[SOGGA] As2OSeS (C2/m) (remark: doubtful: it includes the strain energy of another functional's geometry): energy of mixing from As2OS2 and As2OSe2 in the C2/m structure = 0.087 meV/atom